First-principles data

| crystal | space group | method | plasma frequency along the a axis [eV] | ωp,b [eV] | c-axis plasma energy ħω_p [eV] | largest principal plasma frequency [eV] |
|---|---|---|---|---|---|---|
| YBeSi2 | Cmcm | r²SCAN+rVV10 | 5.29 | 2.84 | 6.53 | 6.53 |